Crystal; Symmetry; Case; Method; Remark; Result
amorphous WO₃ slab with a surface OH density of 4.1 per nm², modeling the native oxide on tungsten; -; reaction O-H* + HfCp2Cl2 → O-Hf(C5H5)Cl2* + CpH (HfCp2Cl2 = dichlorobis(cyclopentadienyl)hafnium), 1.46 nm² of surface per supercell; HSE06-D3(BJ)//r2SCAN+rVV10; "not checked against measurements; one patch of a glass that a learned potential made"; "reaction energy (from the separated reactants to the adsorbed products) -0.96 eV; reaction energy (from the separated reactants to the separated products) -0.46 eV; desorption energy of the gaseous product 0.50 eV"
OH⁻-induced splitting of Si(GeH₃)F₂-GeH₃ (SiGe model cluster) at its Si–Ge bond under aqueous conditions; -; 3 additional explicit water molecules, 1 M etchant, associative mechanism; PBE0-D3(BJ)/SMD//B3LYP-D4; "this method missed its lab check; rough, as its top isn't a saddle; ωB97M-V's barriers for Ge and SiGe are far above those from measured etch rates"; "Gibbs energy barrier at 25 °C (largest rise from the reactants or any minimum reached first) 43.9 kJ/mol; log10 of the Eyring rate per bond in s⁻¹ (25 °C, 1 mol/L of etchant) 5.1"
amorphous In-Ga-Zn-O (In:Ga:Zn = 5:1:3); -; "O atom (bonded to 4 In and 1 Zn; to 3 In and 1 Zn without the defect; 3.00 Å from the defect) at interstitial H (charge -1; as H on metal; nearest metals In at 1.8 Å, Ga at 2.0 Å, Ga at 2.6 Å, Zn at 2.8 Å and In at 3.4 Å)"; r2SCAN; "such values missed their lab check; a learned potential made the glass; usually not the lowest form at this charge"; "quadrupole coupling C_Q of ¹⁷O 3.25 MHz; field-gradient asymmetry η 0.31"
pseudomorphic Co on Pd(111); -; 3 monolayers; r2SCAN+rVV10; the slab's magnetism may be an artefact; "work function 4.39 eV; shortest distance from the first layer to substrate Pd 2.59 Å; Bader charge per atom of the first layer 0.20 e; magnitude of the top layer's Hirshfeld spin moment per atom 2.00 μB; top layer's d-band centre relative to the Fermi level -1.76 eV"
TiN(100) (bare) versus OH-terminated a-SiO₂ at 4.1 per nm²; -; "initial uptake of bis(tert-butylimido)bis(dimethylamido)molybdenum after the inhibitor acetic acid (100 Pa; a layer with a one-molecule gap in each cell wherever it stays), precursor gas at 10 Pa"; transition-state theory on optB88-vdW//r2SCAN+rVV10 (no better than guessing on published processes); "r2SCAN+rVV10 missed its lab check on sticking probabilities; first steps on ideal surfaces, not a film's selectivity; one patch of a glass that a learned potential made; the slab has a lower form; this approach missed its lab check on selectivity; uptake on SiO2 is rough; uptake on TiN(100) may be too low"; log10 of the uptake rate on TiN(100) over that on SiO2 (150 °C) -21.0
B1-phase Al₀.₆₇Sc₀.₃₃N with Si occupying 18.8% of the cation sites and 6.25% of the cation sites vacant for charge compensation; -; fully relaxed Al₂₀Sc₁₆Si₉N₄₈ supercell, one special quasi-random structure; r2SCAN+rVV10; -; "mean Bader charge of Al 2.52 e; mean Bader charge of Sc 1.90 e; mean Bader charge of Si 3.09 e; mean Bader charge of N -2.26 e"
ordered Hf₀.₅Zr₀.₅O₂; Pc; (Va(O)–Hᵢ) defect complex, polar orthorhombic phase, Hf and Zr in alternate (001) planes, charge -2, spin 1/2, on the O site with 1 Hf and 2 Zr at a mean 2.11 Å, about C1 symmetry, nucleus: H with 2 Zr at 1.99 to 2.10 Å and 1 Hf at 2.02 Å, part of the defect, 1.99 Å from the atom with the most spin; DD-PBE0 on HSE06 geometries; -; "isotropic ¹H hyperfine coupling a -23.2 MHz; axial ¹H hyperfine coupling b (A∥ = a + 2b) 8.58 MHz; net spin on the atom (in its Voronoi cell) 0.118 electrons"
*SiCl₂N(C(CH₃)(NCH₃))(CH₃) dissociation to *Me-amd + *SiCl₂ on the Ni termination of δ-Ni₂Si(100) (unit cell with b < a < c); -; Me-amd: N,N'-dimethylacetamidinate; optB88-vdW//rev-vdW-DF2; not checked against measurements; reaction energy (each species adsorbed separately) 0.26 eV